We ran r²SCAN on CuGa2Mg (space group R3m) and found that its interband imaginary permittivity ε″ at 3 eV is 15 and its interband imaginary permittivity ε″ at 5 eV is 4.4. When C2Lu2Re (space group Pnma) is calculated with r²SCAN, the interband imaginary permittivity ε″ at 3 eV is 13 and the interband imaginary permittivity ε″ at 5 eV is 6.8.